DFT results

HISS predicts that BaSr3O4 [Pm-3m] (+1% biaxial strain in the (001) plane) has a calculated minimum direct band gap of 4.487 eV, a strain energy Es of 2.071 meV per atom and an average in-plane normal stress (+ tensile, − compressive) of 1.791 GPa. GGA-PBEsol gives silver aluminium oxide (AgAlO2) [P63/mmc] (strained +1.12% in shear between [11-20] and [0001]) a calculated minimum direct band gap of 2.597 eV. HSE predicts that strontium tin sulfide (SrSn2S3) [I4/mmm] (same cell size and shape as CaSn2S3) (remark: doubtful) has a calculated minimum direct band gap of 0.248 eV. r2SCAN50 predicts that ordered In0.6Al0.4As [R3m] (+1.5% uniaxial strain parallel to [0001]) has a calculated minimum direct band gap of 3.260 eV, a strain energy Es of 2.292 meV per atom and a uniaxial stress (tension positive) of 1.942 GPa. HSE predicts that Ti2Ni2GeSi [R3m] (on the lattice of Ti2Pt2GeSi) has a calculated minimum direct band gap of 1.340 eV. HSE predicts that ordered SrS0.5Te0.5 [P4/mmm] (same cell size and shape as Ba2STe) has a calculated minimum direct band gap of 3.073 eV. HSE gives PbH2CdO2Cl2 [P3m1] a calculated minimum direct band gap of 4.415 eV. LDA gives hafnium mercury sulfide (HfHgS2) [P3m1] a calculated minimum direct band gap of 0.532 eV. HSE gives Ga2Al4Sb3As3 [Pmm2] a calculated minimum direct band gap of 1.433 eV. AM05 gives the Ba-Sr-Sn compound BaSrSn [F-43m] a calculated minimum direct band gap of 0.284 eV. GGA-PBEsol gives CsIBr2 [R-3m] a calculated minimum direct band gap of 2.132 eV. PBEsol0 predicts that thallium palladium mercury chloride (Tl2PdHgCl6) [C2/m] has a calculated minimum direct band gap of 3.602 eV.